* thermal ALD of Pt on Pt(111) from Pt(CH3)3Cp, then chd, doses: 10 Pa for 2 s then 100 Pa for 10 s, with 5 s purges, chd: 1,3-cyclohexadiene: a mean-field microkinetic model on RPBE//rev-vdW-DF2 (worse than guessing on published processes) (remark: this model missed its lab check; the precursor already loosens a ligand as it lands; the model has no sink for the precursor's carbon, so any that stays limits growth; no growth of Pt; that may be false, as this functional puts deposition too far uphill) net Pt growth per cycle (100 °C) 0.00 atoms/nm², net Pt growth per cycle (200 °C) 0.00 atoms/nm², net Pt growth per cycle (300 °C) 0.00 atoms/nm², net Pt growth per cycle (400 °C) 0.00 atoms/nm²